Computed values

formula	space group	functional	remark	energy of mixing from CoIn4 and CoMg4 in the Pm-3m structure [meV/atom]
CoMgIn<sub>3</sub>	Pm-3m, No. 221	HSE	doubtful: the cell and its end members may not have kept one structure	-31.36
CoMg<sub>3</sub>In	P4/mmm, No. 123	r²SCAN	doubtful: the cell and its end members may not have kept one structure	-66.33